{"compound": "(100) face of silicon, 2×1 reconstructed and covered with one hydrogen per dimer atom, after 6.8 hydrogen atoms per square nanometer are swapped for iodine", "system": "recoil ejection of I from the surface, outward normal impulse on an outermost iodine atom bound to 1 surface silicon atom, 1.18 nm² simulation cell at 0 K", "method": "r2SCAN", "remark": "Bader's method divides the host's own bonds unreliably", "average Bader charge on the bonded Si neighbours prior to recoil [e]": 0.45}